DFT results

Ga4B3P7 (Cm) by PET-OMat-S+D3(BJ) (machine-learned potential) => ΔHf -0.27 eV/atom
Ge5S2Te3 (I4/mmm, #139) by DFT-PBEsol => volume per atom 23.3 Å3/atom